Computed values

Within PBEsol at r2SCAN's lattice, the iron-boron pair (Fe_{i}–B_{Si}) in diamond cubic silicon (space group Fd-3m) (charge state 0, C_3v symmetry) (remark: further local modes may be missing) is found to have an average B–Si bond length (4 bonds of the defect B, 64-site supercell, single k-point) of 2.099 angstrom. Boron replacing carbon (B_{C}) in 4H-silicon carbide (4H phase, -1 charge state, C_3v configuration) was studied in r2SCAN meta-GGA, where its average B–Si bond length over 4 bonds to the defect B equals 1.907 angstrom and its net spin magnetic moment equals 0 μ_B.